{"formula": "Li3VO4", "sg": "I-42m", "case": "temperature: 900, carriers: electrons, doping: 19", "xc": "AMSET in r²SCAN with spin-orbit coupling", "electron mobility at 900 K (AMSET) [cm² V⁻¹ s⁻¹]": 0, "Seebeck coefficient calculated with AMSET at 900 K and an electron concentration of 10¹⁹ cm⁻³ [μV/K]": -700, "peak n-type thermoelectric power factor S²σ at 900 K from AMSET [μW/(cm K²)]": 0.7}